Calculations on RhAs2O6 (No. 12) with r2SCAN yield an electrons per atom (filled shells, Rh 4d) of 7.6, a band centre from the valence band top (filled shells, Rh 4d) of -1.64 eV, an electrons per atom (filled shells, As 4s) of 0.7, a band centre from the valence band top (filled shells, As 4s) of -12.00 eV, an electrons per atom (filled shells, As 4p) of 1.2 and a band centre from the valence band top (filled shells, As 4p) of -7.90 eV. Calculations on BaPt3Ga2 (No. 191) with r2SCAN yield a field gradient Vzz (Ba) of 7.91 ×10²¹ V/m², a field gradient's asymmetry (Ba) of 0.00, a quadrupole coupling size (Ba) of 45.1 MHz, a highest NQR line (Ba) of 22.6 MHz, a field gradient Vzz (Ga) of -6.84 ×10²¹ V/m² and a field gradient's asymmetry (Ga) of 0.00. With r2SCAN, we obtain for SrNiPt (No. 194) a resistivity times mean free path along worst axis of 82.3 ×10⁻¹⁶ Ω m². With r²SCAN+rVV10, we obtain for RbPb2LaCl8 (No. 47) an electron effective mass of 0.52 electron masses. Calculations on Sr2Zn4Ga3Ge (No. 115) with r2SCAN yield a width of hyperbolic range of 0.00 eV and a mean interband ε2 from 800 to 2500 nm of 28. Calculations on Zr2NbCu (No. 123) with r2SCAN yield a mean Bader basin volume (Zr) of 16.7 Å³, a mean Bader basin volume (Nb) of 21.9 Å³ and a mean Bader basin volume (Cu) of 19.7 Å³. Calculations on Mn2Zn6Ga (Fmmm) with r2SCAN yield a bulk modulus of 90 GPa. Calculations on Fe2(SO4)3 (R-3) with r²SCAN + SOC yield a magnetic anisotropy constant of -0.046 MJ/m³ and a magnetic anisotropy energy of -0.032 meV per magnetic atom. Calculations on Pd2Pt9Sb (P4/mmm) with r2SCAN yield an electrons per atom (filled shells, Sb 5p) of 3.0 and a band centre from the Fermi level (filled shells, Sb 5p) of -5.97 eV. With r2SCAN, we obtain for Ca4In3Si (No. 25) (remark: metallic, and in good metals electrons carry most of the heat) a bulk over shear modulus of 1.82, a longitudinal sound speed of 4.22 km/s, a transverse sound speed of 2.38 km/s, a mean sound speed of 2.64 km/s, a Debye temperature of 256 K and a minimum lattice thermal conductivity of 0.53 W/(m K). With r2SCAN, we obtain for FePd8Ag2 (No. 12) a mean Bader basin volume (Fe) of 10.7 Å³, a mean Bader basin volume (Pd) of 15.7 Å³ and a mean Bader basin volume (Ag) of 15.2 Å³. With r2SCAN, we obtain for Sr2SmPaO6 (No. 14) an electron mass (at 13° from [10−1]) of 16 m_e and an electron mass (at 22° from [101]) of 42 m_e. Calculations on TlRuSbO6 (No. 149) with r2SCAN yield a site moments (Ru) of 1.16 μB. In the lab, GdAlO3 (Pnma) shows a Néel temperature of 3.89 K (magnetic susceptibility). In the lab, GdAlO3 (orthorhombic perovskite, Pnma) shows a Curie-Weiss temperature of -4.6 K. With r2SCAN, we obtain for GdAlO3 (Imma) a Neel temperature of 6.9 K, a mean field temperature of 9.3 K, a Curie Weiss temperature of -6.9 K, a magnon bandwidth of 0.74 meV, a fastest magnon speed of 0.26 km/s and a slowest magnon speed of 0.18 km/s. Calculations on RuSiP3O11 (R-3c) with r2SCAN yield a mean Bader basin volume (Ru) of 12.1 Å³, a mean Bader basin volume (Si) of 2.7 Å³, a mean Bader basin volume (P) of 2.8 Å³ and a mean Bader basin volume (O) of 15.4 Å³. With r²SCAN+rVV10, we obtain for C13H13FO4S (No. 2) an electrons per atom (filled shells, S 3p) of 2.8, a band centre from the valence band top (filled shells, S 3p) of -4.87 eV, an electrons per atom (filled shells, F 2p) of 5.3 and a band centre from the valence band top (filled shells, F 2p) of -5.83 eV.